Crystal, Theory, Remark, E_m(Nb_Rh–V_Rh) along [11̄0] [eV], E_m(Nb_Rh–V_Rh) along [332̄] [eV]
Nb grain-boundary diffusion in the Σ = 11 (113)[11̄0] symmetric tilt GB of FCC Rh, DFT (r2SCAN), this method missed its lab check, 0.96, 1.91